First-principles data

We ran r2SCAN-D4//ωB97X-D3(BJ) on the reaction In(NH3)(g) + e⁻ → In⁻(g) + NH3(g) (remark: not checked against measurements; an atom's spin-orbit lowering may be too small) and found that its 0 K thermochemical limit for the reaction is -0.13 eV. When the gas-phase dissociative electron attachment e⁻ + SnCl3(OiPr) → SnCl3⁻ + OiPr is calculated with B2GP-PLYP-D3(BJ)//ωB97X-D3(BJ) (remark: not checked against measurements), the 0 K thermochemical limit for the reaction is -0.90 eV. We ran CCSD(T)//ωB97X-D3(BJ) on the gas-phase dissociative electron attachment e⁻ + AlMe2(NMe2) → AlMe(NMe2)⁻ + CH3 (remark: not checked against measurements) and found that its 0 K thermochemical limit for the reaction is 2.50 eV. We ran r2SCAN-D4//ωB97X-D3(BJ) on the gas-phase ion-pair formation e⁻ + AlMe2Br → AlMe2⁺ + Br⁻ + e⁻ (remark: not checked against measurements) and found that its 0 K thermochemical limit for the reaction is 7.46 eV. When dissociative electron ionisation of an isolated OsH molecule into Os⁺, neutral H and 2 outgoing electrons is calculated with B2GP-PLYP-D3(BJ)//ωB97X-D3(BJ) (remark: not checked against measurements), the 0 K thermochemical limit for the reaction is 10.91 eV. When the gas-phase ion-pair formation e⁻ + HiPr-fmd → CH3CHNCHNHCH(CH3)2⁺ + CH3⁻ + e⁻ (parent molecule: N,N'-diisopropylformamidine) is calculated with B2GP-PLYP-D3(BJ)//ωB97X-D3(BJ) (remark: not checked against measurements), the 0 K thermochemical limit for the reaction is 8.69 eV. We ran ωB97M-V//ωB97X-D3(BJ) on dissociative electron attachment to gas-phase Pt(C2H4)(CO)3 producing Pt(CO)3⁻ and C2H4 (remark: not checked against measurements) and found that its 0 K thermochemical limit for the reaction is -0.78 eV. When the gas-phase dissociative electron attachment e⁻ + PMe2(NHMe) → PMe(NHMe) + CH3⁻ is calculated with r2SCAN-D4//ωB97X-D3(BJ) (remark: not checked against measurements), the 0 K thermochemical limit for the reaction is 2.77 eV. We ran B2GP-PLYP-D3(BJ)//ωB97X-D3(BJ) on the gas-phase dissociative electron attachment e⁻ + NEtMe → MeN=CH2 + CH3⁻ (parent molecule: ethylmethylaminyl radical) (remark: not checked against measurements) and found that its 0 K thermochemical limit for the reaction is 1.00 eV. We ran B2GP-PLYP-D3(BJ)//ωB97X-D3(BJ) on the gas-phase dissociative ionization e⁻ + Te(NHMe)2 → Te(NHMe)⁺ + NHMe + 2 e⁻ (remark: not checked against measurements; a ground state's spin is unsure) and found that its 0 K thermochemical limit for the reaction is 9.72 eV. We ran ωB97M-V//ωB97X-D3(BJ) on the gas-phase DEA reaction C2H + e⁻ → C2 + H⁻ (parent molecule: ethynyl radical) (remark: not checked against measurements) and found that its 0 K thermochemical limit for the reaction is 4.18 eV. We ran r2SCAN-D4//ωB97X-D3(BJ) on dissociative ionization of gas-phase AlOCl by electron impact to give AlCl⁺ + O + 2e⁻ (remark: not checked against measurements) and found that its 0 K thermochemical limit for the reaction is 13.52 eV.